{"compound": "Pd5Au7(20-1) slab", "space_group": "C2/m", "method": "RPBE", "E_vac − EF [eV]": 5.04}
{"compound": "Cu4Zn5(001) slab", "space_group": "P4/mmm", "method": "r²SCAN+rVV10", "E_vac − EF [eV]": 4.26}
{"compound": "BaAg", "space_group": "Pnma", "system": "(102) surface", "method": "r2SCAN meta-GGA", "E_vac − EF [eV]": 2.45}
{"compound": "BaZnIn(101) slab", "space_group": "Pnma", "method": "r2SCAN meta-GGA", "E_vac − EF [eV]": 2.16}